Computed values

Q: What does r²SCAN+rVV10 give for the etch step (*O)3SiF + HCl(g) → (*O)2SiClF + *OH (HCl breaking the Si-O back bond) on α-quartz SiO$_{2}$(10$\bar{1}$0) with 7.6 vicinal silanols per 100 Å² (1.31 nm² cell) (remark: so low a frequency is only rough)?
A: The lower bound on the transition state's imaginary frequency is 156 cm-1.

Task: estimate the r2SCAN result for C on Al's site next to Mg on Al's site in alpha-Al2O3 (R-3c) (in its lowest form at each charge) (remark: the supercell may bias an open shell's anisotropy; not checked against measurements).
Answer: slope of the formation energy with tensile biaxial strain in the (001) plane (charge +1, Fermi level at the valence band top) 30 meV/%, slope of the formation energy with tensile strain under uniaxial stress along [100] (charge +1, Fermi level at the valence band top, minimum over orientations) -9 meV/% and slope of the formation energy with tensile strain under uniaxial stress along [100] (charge +1, Fermi level at the valence band top, maximum over orientations) 33 meV/%